{"formula": "amorphous SiO2 surface bearing 4.1 OH groups per nm²", "case": "reaction O-H* + Hf(NEtMe)4 → O-Hf(NEtMe)3* + HNEtMe (with further changes of bonds; Hf(NEtMe)4 = tetrakis(ethylmethylamido)hafnium), 1.45 nm² cell, gas at 10 Pa", "xc": "transition-state theory on r2SCAN+rVV10", "remark": "this method missed its lab check on sticking probabilities; an upper limit; no saddle was found; one patch of a glass that a learned potential made; other bonds change too; the slab has a lower form", "log10 of the net rate per site in s⁻¹ at 150 °C, for this reaction in the absence of competing ones": 4.1, "log10 of the net rate per site in s⁻¹ at 250 °C, for this reaction in the absence of competing ones": 4.1, "log10 of the net rate per site in s⁻¹ at 350 °C, for this reaction in the absence of competing ones": 4.0, "log10 of the net rate per site in s⁻¹ at 450 °C, for this reaction in the absence of competing ones": 4.0}
{"formula": "amorphous Si3N4 functionalized with NH2 (4.3/nm²) and NH (4.3/nm²)", "case": "etch step (*N)2Si(OH)2 + H2O(g) → (*N)Si(OH)3 + *NH (H2O breaking the Si-N back bond; once the site has reacted with 1 H2O), at the Si that starts bonded to O at 1.63, O at 1.66, N at 1.75 and N at 1.79 Å, whose 1.75 Å bond breaks, 1.16 nm² cell", "xc": "RPBE//r2SCAN+rVV10", "remark": "r2SCAN+rVV10 missed its lab check on barriers; its edge-sharing tetrahedra may be unusually reactive; one patch of a glass that a learned potential made; one site of one small amorphous model; the surface is metastable, as it has a lower form", "E(TS) − E(adsorbed reactants) [eV]": 1.90, "barrier height relative to the separated reactants [eV]": 1.76, "reverse barrier [eV]": 0.87}
{"formula": "gaseous SrCp2⁻", "case": "doublet, anion of: bis(cyclopentadienyl)strontium", "xc": "ωB97X-D3(BJ)", "net Hirshfeld charge on the Sr atom [e]": 0.12, "Hirshfeld fragment charge of each Cp [e]": -0.56, "Hirshfeld spin population on the Sr atom": 0.82, "Hirshfeld spin population on each cyclopentadienyl ligand": 0.09}
{"formula": "gaseous IrFCl⁻", "case": "triplet, anion of: chlorofluoroiridium", "xc": "ωB97M-V//ωB97X-D3(BJ)", "remark": "the singlet is spin-contaminated, so the true gap is probably about twice this", "Eel(S = 0) − Eel(S = 1) [eV]": 0.40}
{"formula": "oxidation of the In–P bond in the InP cluster model In(OH)2(H2O)-PH2 by H2O2 in aqueous solution", "case": "3 further explicit waters, etchant at 1 mol/L, multistep oxidation", "xc": "PBE0-D3(BJ)/SMD//B3LYP-D4", "remark": "this method missed its lab check; in ωB97M-V/SMD it lies below a neighboring minimum, so is no barrier from that side; includes the metal's uptake of water; the metal may hold too few waters", "Gibbs free energy change from the isolated reactants to the second transition state (involving 2 H transfers) at 25 °C [kJ mol⁻¹]": -301.2}
{"formula": "alpha-Al2O3", "case": "point defect Rh_{i}, charge +3", "xc": "DFT-r2SCAN", "remark": "such values missed their lab check", "O 1s ΔBE (initial state, defective minus perfect crystal, 3-atom average at 1.6 Å from the defect center) [eV]": 2.36, "O 1s ΔBE (initial state, defective minus perfect crystal, 3-atom average at 2.7 Å from the defect center) [eV]": 2.01, "O 1s ΔBE (initial state, defective minus perfect crystal, 3-atom average at 2.8 Å from the defect center) [eV]": 1.93}
{"formula": "an intermediate of the gas-phase ligand exchange AlCl3 + AlH3 → AlHCl2 + AlH2Cl", "case": "singlet, with both the old and the new bonds", "xc": "PW6B95-D3(BJ)//ωB97X-D3(BJ)", "remark": "not checked against measurements", "enthalpy relative to the separated reactants at 298 K [kJ mol⁻¹]": -141.2}
{"formula": "the aqueous reaction H2SO4 + Si(OH)3(OSiF(OH)2) → SiF(OH)2(OS(O)2(OH)) + Si(OH)4", "case": "undissociated molecules at 1 mol/L in pure water, no explicit solvent", "xc": "DLPNO-CCSD(T)/CBS//B3LYP-D4 plus ωB97M-V/SMD solvation", "remark": "checked against only a few measurements", "Gibbs free energy of reaction at 25 °C [kJ mol⁻¹]": 28.1}
{"formula": "wurtzite ZnO with Al on 12.5% of the cation sites and compensating vacancies on 6.25% of the cation sites", "case": "stress-free, one quasi-random Zn39Al6O48 cell", "xc": "DFT (LDA)", "remark": "not checked against measurements", "k_t² [%]": 9.1}
{"formula": "the gas-phase protolysis Rh(EtCp)(CO)2 + HI → RhI(CO)2 + EtCpH", "case": "EtCpH: 1-ethylcyclopentadiene", "xc": "ωB97X-D3(BJ)", "first reactant's reacting Rh–C bond length [Å]": 2.22, "MBO of the reacting Rh–C bond in reactant 1": 1.67, "net charge on the Rh atom in reactant 1 by Hirshfeld partitioning [e]": 0.21, "internuclear distance of the reacting H–I bond in the second reactant [Å]": 1.61, "H–I Mayer bond order in the second reactant (reacting bond)": 0.99}
{"formula": "aqueous SiF3-OSi(OH)3 + NH3 reaction (Si–O cleavage, SiO2 cluster model)", "case": "3 further explicit waters, etchant at 1 mol/L, associative path", "xc": "ωB97M-V/C-PCM//B3LYP-D4", "remark": "this method missed its lab check", "Δ‡G at 25 °C (greatest increase from the reactants or any preceding local minimum, counting those off the path) [kJ mol⁻¹]": 71.1, "log10 of the per-bond transition state theory rate in s⁻¹ at 25 °C in 1 M etchant": 0.3}
{"formula": "reactant complex of the gas-phase reaction Hf(CH3O)(MeCp)2(CH3) + SiH3NHSiH3 → Hf(N(SiH3)2)(MeCp)2(CH3) + CH3OH", "case": "singlet; second reactant: a molecular model of an imide bridge; surface modeled: silicon nitride", "xc": "PW6B95-D3(BJ)//ωB97X-D3(BJ)", "remark": "not checked against measurements", "enthalpy relative to the separated reactants at 298 K [kJ mol⁻¹]": -31.8}
{"formula": "amorphous ternary oxide containing indium and gallium in a mole ratio of 2 to 1", "case": "O atom (bonded to 3 In; 3.78 Å from the defect) at an O vacancy holding one H (charge +1; as H on metal; the missing O was bonded to 3 In and 1 Ga; nearest metals In at 2.1 Å, Ga at 2.1 Å, In at 2.4 Å, In at 2.6 Å and In at 3.3 Å)", "xc": "DFT-r2SCAN", "remark": "such values missed their lab check; a learned potential made the glass", "C_Q(¹⁷O) [MHz]": -3.26, "EFG tensor asymmetry": 0.88}
{"formula": "O vacancy near the a-Al2O3/c-In2O3(001) (bixbyite) interface", "case": "7.2 Å into the bixbyite In2O3 from interface 2, total charge 0, reaction: the O vacancy + H2 → 2 H on its cations", "xc": "r2SCAN+rVV10", "remark": "one path at one site in one model; an end point may not be fully relaxed; not checked against measurements", "reverse barrier [eV]": 1.27}
{"formula": "a-InGaZnO4 (low density, 4.75 g/cc)", "case": "O atom (neighbours Ga at 1.78 Å (which has 4 O), Zn at 1.92 Å (4 O), Zn at 1.94 Å (3 O); 2.42 Å from the defect) at an O vacancy holding two H (charge +1; as two H on metals; the missing O was bonded to 1 In and 3 Zn; nearest metals Zn at 1.8 Å, In at 2.0 Å, Zn at 2.1 Å, Zn at 3.0 Å and Zn at 3.1 Å)", "xc": "DFT-r2SCAN", "remark": "a learned potential made the glass; the structure isn't a minimum in HSE06; this form is never the stable one in HSE06", "¹⁷O isotropic hyperfine coupling constant [MHz]": -29.5, "¹⁷O hyperfine tensor eigenvalue closest to zero [MHz]": -8.3, "principal value of A(¹⁷O) with the second-largest magnitude [MHz]": -8.4, "largest-magnitude principal component of the oxygen-17 hyperfine interaction [MHz]": -71.9}
{"formula": "the gas-phase dissociative ionization e⁻ + Ti(C5Me5)(OMe)3 → Ti(OMe)3 + C5Me5⁺ + 2 e⁻", "xc": "PBE0-D3(BJ)//ωB97X-D3(BJ)", "remark": "not checked against measurements", "thermochemical threshold Eth(0 K) [eV]": 9.52}